a-InGaZnO (In:Ga:Zn = 3:2:1), O atom (bonded to 2 In, 1 Ga and 1 Zn; 3.56 Å from the defect) at interstitial H (charge -1; as a hydroxyl; nearest metals Ga at 2.3 Å, Zn at 2.5 Å, Ga at 2.6 Å, In at 2.8 Å and In at 2.8 Å)
functional: r2SCAN
remark: such values missed their lab check; a learned potential made the glass; metals trap two of the electrons, and in HSE06 such forms are almost never as stable as charge +1; includes a lasting rearrangement of the glass
¹⁷O quadrupolar coupling constant C_Q: -1.62 MHz
η (EFG): 0.77

a-Ga₂O₃, Ga atom (bonded to 4 O; 3.69 Å from the defect) at interstitial H (charge +1; as a hydroxyl; nearest metals Ga at 2.4 Å, Ga at 2.5 Å, Ga at 2.5 Å, Ga at 2.7 Å and Ga at 2.8 Å)
functional: HSE06 on r2SCAN geometries
remark: such values missed their lab check; a learned potential made the glass; the sign means little, as η is near 1
C_Q (e²qQ/h) of ⁷¹Ga: -9.4 MHz